Computed values

- corundum-type rhodium(III) oxide, biaxial ε_∥ = +3%, (0001) plane: PBEsol (remark: doubtful: the gap is so narrow that the bands may be inverted) hole effective mass (harmonic mean over directions) 1.907 m_e
- Li₂TaNbO₆ in P4/m, P = 5 GPa: PBE hole effective mass (harmonic mean over directions) 1.790 m_e
- GeSi₃O₈ in C2/m, biaxially strained by +1.5% in the (100) plane, cell otherwise fixed: PBEsol hole effective mass (harmonic mean over directions) 1.270 m_e, E_strain 7.492 meV/atom, avg. in-plane stress (+ = tension) 10.08 GPa
- B4NP3 in Pmm2: PBE hole effective mass (harmonic mean over directions) 0.296 m_e
- Zn2CdTe3 in Cmc21: PBEsol+D3(BJ) hole effective mass (harmonic mean over directions) 0.194 m_e
- rhombohedral indium oxide, biaxial ε_∥ = +3.6%, (0001) plane: PBEsol (remark: doubtful) hole effective mass (harmonic mean over directions) 2.414 m_e
- K₂ClBr in P4/mmm, P = 4.5 GPa: RPBE hole effective mass (harmonic mean over directions) 1.341 m_e
- Li₃SbS₄ (lithium thioantimonate) in I-43m: LAK hole effective mass (harmonic mean over directions) 0.850 m_e